According to DFT (LDA), the (100) surface of Sc4GeO8 (C2/m) (5.0 Å film) has an electron affinity of 3.74 eV. According to DFT-HSE06, the (010) face of orthorhombic LiRb₂As (Cmcm) (20.5 Å film) (remark: doubtful: the run may have ended in a false, metastable or unconverged electronic or spin state) has an electron affinity of 1.87 eV. According to PBEsol+D3, the (010) surface of Mg2Cd2ZnS5 (Cm) (8.0 Å film) has an electron affinity of 3.50 eV. At the DFT-r2SCAN level, the (010) surface of Ag2HgSiSe3Te (Cm) (16.7 Å film) shows an electron affinity of 4.82 eV. At the DFT-r2SCAN level, the (010) face of arsenopyrite-type FeAsSe (5.8 Å film) shows an electron affinity of 4.64 eV. At the HSE12 level, the (112̄0) face of rhombohedral LuNaO₂ (R3̄m) (9.9 Å film) shows an electron affinity of 1.29 eV. At the DFT-PBEsol level, the (010) face of orthorhombic AlSc₅N₆ (Cmmm) (19.8 Å film) shows an electron affinity of 3.36 eV. According to DFT-r2SCAN, the (100) face of tetragonal MgCs₂Br₄ (I4/mmm) (8.0 Å film) has an electron affinity of 1.61 eV.